Formula; Symmetry; Case; Method; Remark; Result; expt.
WCu2Te4; I-43m; -; DFT-r2SCAN; -; "D_calc 5.12 g cm⁻³; decomposition energy (negative if stable) 49 meV atom⁻¹; energy of cohesion 3.60 eV atom⁻¹"; -
Ir2RuCsAs3; F222; -; DFT-r2SCAN; -; magnetization M 0.00 Bohr magnetons per atom; -
LaKTe2; R-3m; -; DFT-r2SCAN; -; enthalpy of formation -1.77 eV atom⁻¹; -
Ta3Ru2O10; P21/c; neutral oxygen vacancy (VO), O-rich; DFT-r2SCAN; -; formation enthalpy 4.33 eV; -
rhombohedral molybdenum diboride; -; -; DFT-r2SCAN; -; "D_calc 7.14 g cm⁻³; decomposition energy (negative if stable) -51 meV atom⁻¹; energy of cohesion 6.45 eV atom⁻¹; DOS at the Fermi level 0.30 per eV per atom"; "density = 7.12 g/cm³ (rhomb); MoB2 (phase not stated): cohesive energy = 6.448 eV per atom (derived from the formation enthalpy)"
Sn2Hf4N3; P-3m1; -; DFT-r2SCAN; -; "energy of cohesion 6.41 eV atom⁻¹; DOS at the Fermi level 0.277 per eV per atom"; -
AuBaH; P4/nmm; -; DFT-r2SCAN; -; "D_calc 7.59 g cm⁻³; decomposition energy (negative if stable) 101 meV atom⁻¹; energy of cohesion 3.22 eV atom⁻¹"; -
TiMg6O8(112) surface; C2; -; DFT-r2SCAN; may be polar; surface energy 1.13 J/m^2; -
PuBO3; R-3c; -; DFT-r2SCAN; -; "shear modulus of elasticity 33 GPa; Young's modulus E 90 GPa"; -
Ag5Tl2O6; P-31m; -; DFT-r2SCAN; -; K_0 111 GPa; -
Rh7Ag24GdF48; P-1; -; DFT-HSE06; -; calculated E_gap 2.78 eV; -
HfCa2O4; Pbam; -; HSEsol; -; volume 12.8 Å³/atom; -
OsTeS; P213; -; r2SCANh; -; magnetization M 0.00 Bohr magnetons per atom; -
Nb4Li3O8(0001) surface; P-3m1; -; DFT-r2SCAN; -; surface energy 0.04 J/m^2; -
Be3Ge2SiAs6; Pna21; interstitial H; the study of a defect (r2SCAN+rVV10, against HSE06's band edges); -; defect formation energy at mid-gap under the most favorable growth conditions 1.76 eV; -
Y2In12Sn10PTe23; Imm2; (101) surface; r2SCAN+rVV10; -; surface energy 0.43 J/m^2; -